First-principles data

Be2MgP2 (P-3m1)
functional: PBEsol
theoretical lowest direct band-gap energy E_dir: 2.674 eV

As (P21/c)
functional: r2SCAN+D3(BJ)
mass per unit volume: 5.321 g/cc
average nearest-neighbor distance: 2.470 Å
As–neighbour distance averaged over the 3 closest atoms: 2.470 Å
expt.: As (grey, R-3m): density = 5.727 g/cm³ (298 K)

C2Mn4PtV (Immm)
functional: MACE-MPA-0 (machine-learned potential)
remark: doubtful: it relaxed to a cell whose proportions differ from the given one's by over 8%
cell volume per atom: 10 A^3/atom

LiCa2NSe (P4/mmm), O substituting for N, 1 in 8
functional: PBEsol
ΔE_sub: -3.2 eV

La4BiAs2Se (P2/m)
functional: HSE06
N(E) within ~0.4 eV of E_F: 0.265 states/eV per atom

Al12Ni (Im-3), neutral Ni vacancy, supercell size: 52 atoms, chemical potential limit: Ni-rich
functional: SevenNet-l3i5 (machine-learned potential)
formation energy: 2.1 eV

Pb2Sn3HgTe6 (P-1), neutral Sn vacancy (site 1 of 2), 36-atom cell
functional: LDA
N(E) within ~0.4 eV of E_F: 0.340 states/eV per atom

ordered ZnSe0.25Te0.75 (P3m1)
functional: r2SCAN
enthalpy of formation: -0.6 eV per atom